Calculated properties

P63/mmc Mg(0001) on P4/mmm FePd(101) by r2SCAN+rVV10 => work of separation 2.57 J m-2, shortest interfacial contact distance 2.53 Å, contact potential difference (CPD) -0.884 eV
Au(111) on a RbSmSe2(10-14) substrate, coincidence cell 2 by r2SCAN+rVV10 (remark: this method failed a lab check: work of separation) => work of separation 0.855 J m-2
P21/c LaTaO4(001) on Cmcm La3TaO7(001) by r2SCAN+rVV10 => work of separation 1.90 J m-2, shortest interfacial contact distance 1.93 Å, interface dipole barrier 1.10 eV
P-3m1 MgBe2N2(0001) on P63mc ZnO(11-20) by r2SCAN+rVV10 => work of separation 1.72 J m-2, shortest interfacial contact distance 1.65 Å, interface dipole barrier -0.428 eV
BaO2(001) on a hexagonal GaN(11-20) substrate by r2SCAN+rVV10 => work of separation 1.40 J m-2, shortest interfacial contact distance 2.08 Å, interface dipole barrier -2.37 eV
Fm-3m DyH2(111) on P63/mmc Ru(0001), fit 2 by r2SCAN+rVV10 => work of separation 2.98 J m-2, shortest interfacial contact distance 1.76 Å, contact potential difference (CPD) -2.20 eV
Pnma Ca3AsN(110) on P63/mmc MoSe2(0001) by r2SCAN+rVV10 => work of separation 0.538 J m-2, shortest interfacial contact distance 3.05 Å, interface dipole barrier -1.85 eV
hexagonal MoS2(0001) on a MgF2(101) substrate by r2SCAN+rVV10 => work of separation 0.290 J m-2, shortest interfacial contact distance 2.98 Å, interface dipole barrier -0.0647 eV
CdTe(100) on an AgScSe2(10-10) substrate by r2SCAN+rVV10 => work of separation 0.782 J m-2, shortest interfacial contact distance 2.68 Å, interface dipole barrier 0.343 eV
Ru2B3(10-12) on a Bi(01-12) substrate by r2SCAN+rVV10 => work of separation 1.84 J m-2, shortest interfacial contact distance 2.42 Å, contact potential difference (CPD) 0.725 eV
CoPt(001) on a NbGa3(112) substrate, coincidence cell 2 by r2SCAN+rVV10 => work of separation 4.06 J m-2, shortest interfacial contact distance 2.45 Å, contact potential difference (CPD) 0.137 eV
Ta(110) on a BaGeO3(001) substrate, coincidence cell 2 by r2SCAN+rVV10 (remark: this method failed a lab check: work of separation) => work of separation 1.08 J m-2
Im-3m Na(110) on I4/mcm Mo5Ge3(110) by r2SCAN+rVV10 => work of separation 1.39 J m-2, shortest interfacial contact distance 2.85 Å, contact potential difference (CPD) -1.97 eV
Ag2ZnSnS4(001) on a Sb2S3(100) substrate by r2SCAN+rVV10 => work of separation 0.369 J m-2, shortest interfacial contact distance 2.54 Å, interface dipole barrier 0.512 eV
R-3 SbI3(0001) on R-3m Bi2Se3(0001) by r2SCAN+rVV10 => work of separation 0.256 J m-2, shortest interfacial contact distance 3.85 Å, interface dipole barrier -0.146 eV
KI(100) on a Tm2O2S(0001) substrate by r2SCAN+rVV10 => work of separation 0.283 J m-2, shortest interfacial contact distance 3.02 Å, interface dipole barrier -0.234 eV